{"compound": "bare Ru(0001)", "system": "surface Ru atom (bonded to 9 Ru, and to Si of the adsorbate; level with the adsorbate-free surface's top heavy atom; one of 3 alike) beside reacted SiCl2 (split into ClSi (on Ru) and Cl (on Ru)), coverage 0.99 per nm²", "method": "r²SCAN ΔSCF on r²SCAN+rVV10 geometries", "remark": "its lab check passed, but had no case like this; other products may be lower", "core-level Ru 3d5/2 binding energy (from the Fermi level, calibrated to one measured line) [eV]": 279.59, "core-level Ru 3d5/2 binding-energy shift (relative to the substrate's own line) [eV]": -0.40, "initial-state part of the Ru 3d5/2 shift (relative to the substrate's own line) [eV]": -0.38, "final-state (screening) part of the Ru 3d5/2 shift (relative to the substrate's own line) [eV]": -0.02}
{"compound": "clean RuAl(110)", "system": "surface Ru atom (bonded to 6 Al and 4 Ru, and to 2 Br of the adsorbate; 0.3 Å above the adsorbate-free surface's top heavy atom) beside reacted SiBr4 (split into BrSi (on Ru), 2 × Br (on Al and Ru) and Br (on Ru)), coverage 1.00 per nm²", "method": "RPBE ΔSCF on r²SCAN+rVV10 geometries", "remark": "its lab check passed, but had no case like this; its calibration, in a metal, may not carry over; other products may be lower", "core-level Ru 3d5/2 binding energy (from the Fermi level, calibrated to one measured line) [eV]": 278.94}